Formula & Symmetry & System & Method & Remark & Result \\
\hline
amorphous In$_{2}$O$_{3}$ & - & O atom (bonded to 4 In; 3.28 Å from the defect) at an O vacancy holding one H (charge +1; as H on metal; the missing O was bonded to 3 In; nearest metals In at 2.1 Å, In at 2.2 Å, In at 2.3 Å, In at 3.1 Å and In at 3.2 Å) & LAK on r2SCAN geometries & such values missed their lab check; a learned potential made the glass & ¹⁷O quadrupolar coupling constant C_Q -2.51 MHz \\
Mo (molybdenum) & Im-3m & atomic S_ads on the (110) face, unreconstructed vicinal (5 4 -1) surface, steps along [1-11], terrace width 11.5 Å, one S per 8.1 Å of step length, S at a mid-terrace site coordinated to 4 terrace Mo & DFT (PBEsol) & converged only to about 0.04 eV & work function minus that of the bare surface 0.02 eV \\